First-principles data

Formula	Symmetry	Case	Functional	Remark	Result
potassium interstitial in amorphous TeO2	-	q = +1, cell-to-cell mean	r2SCAN meta-GGA	a learned potential made the glass	Bader charge on the potassium (K) atom before migration 0.85 e; total spin magnetic moment at the initial NEB endpoint 0.0 Bohr magnetons; first-neighbor distance of K at the starting point of the migration path 2.47 Å; elastic strain energy of the glass network at the start of migration 0.59 eV
TaN	P-62m, hexagonal	point defect K_Ta, most stable of the symmetry-inequivalent sites	r2SCAN meta-GGA	-	K Bader charge 0.57 e; local magnetic moment on K 0 Bohr magnetons; defect relaxation volume 5.5 Å^3; d_min(K-N) 2.31 Å; d_min(K-Ta) 3.00 Å
ScAl3	Pm-3m, cubic	point defect K_Sc	r2SCAN meta-GGA	-	K Bader charge 0.44 e; local magnetic moment on K 0 Bohr magnetons; defect relaxation volume 13.8 Å^3; d_min(K-Al) 2.95 Å
K_Ru in a-Ru70Ta30	-	mean value over the sites sampled	r2SCAN meta-GGA	a learned potential made the glass	net Bader charge of K 0.49 e; Bader volume of K 12.7 Å^3; magnetic moment of K 0 Bohr magnetons; nearest-neighbour distance from K 2.62 Å
NbAl3	I4/mmm	K on Al's site, the lowest of the inequivalent sites	r2SCAN meta-GGA	-	K Bader charge 0.42 e; local magnetic moment on K 0 Bohr magnetons; defect relaxation volume 15.9 Å^3; d_min(K-Nb) 2.87 Å; d_min(K-Al) 2.95 Å
potassium interstitial in amorphous MoN	-	relaxation started from the biggest holes in the network, averaged over sites	r2SCAN meta-GGA	a learned potential made the glass	Bader charge of K at the saddle point of the lowest-barrier hop 0.69 e; volume assigned to potassium by Bader partitioning at the transition state of the lowest-activation-energy hop 14.5 Å^3; atomic magnetic moment of K at the saddle of the minimum-barrier hop 0 Bohr magnetons; nearest-neighbor distance of K at the saddle point of the lowest-barrier hop 2.35 Å